| Formula | Symmetry | Case | Theory | Remark | Band gap (at r2SCAN's highest stress) [eV] |
|---|---|---|---|---|---|
| BAs | F-43m, #216 | under uniaxial tension along [210], all other stress components relaxed | HSE06 on r2SCAN geometries | on a coarse k-mesh that may miss the band edges | 0.00 |